1. Ru(cymene)(chd) adsorbed on Ru(10-15) precovered with 5.9 NH per nm², 1.69 nm² cell, chd: 1,3-cyclohexadiene, cymene: p-cymene: RPBE//rev-vdW-DF2 (remark: the same calculation in rev-vdW-DF2 missed its lab check on clean surfaces; the layer rearranges into a higher form than its reference, and a lower one may exist; an adsorbate's ring lies on the surface, and has nearly left its metal; an adsorbed state may be short-lived; the search may have missed a lower arrangement of the layer) binding energy to the surface (negative if bound) 1.82 eV, change in adsorption energy relative to the clean surface (positive = weaker binding) 3.87 eV
2. H₂O₂ coadsorbed with acac on Rh(111) (acac preadsorbed at 1.9 nm⁻²), 1.57 nm² cell, acac: acetylacetonate: RPBE//rev-vdW-DF2 (remark: the same calculation in rev-vdW-DF2 missed its lab check on clean surfaces; an adsorbed state may be short-lived) binding energy to the surface (negative if bound) -0.21 eV
3. NO on an a-HfO₂ slab with a surface density of 6.7 F per nm², coverage 0.84 per nm², intact: HSE06-D3//r2SCAN+rVV10 (remark: not checked against measurements; one small patch, and a learned potential made the glass; the surface is metastable, as it has a lower form) ΔE_ads (negative means binding) -0.45 eV
4. Mo(C6H6)(CO)3 adsorbed on Mo(110) precovered with 1.7 C6H6 per nm², 1.75 nm² cell: r2SCAN+rVV10//rev-vdW-DF2 (remark: the same calculation in rev-vdW-DF2 missed its lab check on clean surfaces) binding energy to the surface (negative if bound) -5.97 eV
5. Ir(hfac)(CO)2 adsorbed on Ir(111) precovered with 5.6 CO per nm², 1.61 nm² cell, hfac: hexafluoroacetylacetonate: r2SCAN+rVV10//rev-vdW-DF2 (remark: the same calculation in rev-vdW-DF2 missed its lab check on clean surfaces) binding energy to the surface (negative if bound) -2.41 eV, change in adsorption energy relative to the clean surface (positive = weaker binding) 1.21 eV
6. atomic I adsorbed on Si-terminated tetragonal MoSi2(112) precovered with 3.6 (Cp) per nm², 1.65 nm² cell: optB88-vdW//rev-vdW-DF2 (remark: the same calculation in rev-vdW-DF2 missed its lab check on clean surfaces; the search may have missed a lower arrangement of the layer) binding energy to the surface (negative if bound) -2.16 eV
7. Si₃H₈/NbSi₂(10-12) (Si termination, N(CH₃)₂ precoverage 3.9 nm⁻²), 1.53 nm² cell: RPBE//rev-vdW-DF2 (remark: the same calculation in rev-vdW-DF2 missed its lab check on clean surfaces; an adsorbed state may be short-lived; it may split as it lands) binding energy to the surface (negative if bound) 0.40 eV
8. SiH3(NMe2) adsorbed on α-quartz SiO2(0001) with 9.7 F per nm², coverage 0.70 per nm², intact: rev-vdW-DF2//r2SCAN+rVV10 (remark: not checked against measurements) ΔE_ads (negative means binding) -0.26 eV
9. Si₂H₆ adsorbed on the CO-precovered (3.4 nm⁻²), Co/Si-terminated CoSi(100) surface, 1.17 nm² cell: r2SCAN+rVV10//rev-vdW-DF2 (remark: the same calculation in rev-vdW-DF2 missed its lab check on clean surfaces; it may split as it lands; the slab's lower magnetic state isn't used) binding energy to the surface (negative if bound) -2.60 eV